Simulation summary

According to HSE06+D3(BJ), a neutral Hf vacancy (VHf) (next to 4 S and 2 Se) in monoclinic Hf3TiS2Se6 (space group C2/m, no. 12) (36-atom cell) has a theoretical largest gap near E_F of 0.745 eV and a theoretical E_LUMO − E_HOMO of 0.000 eV.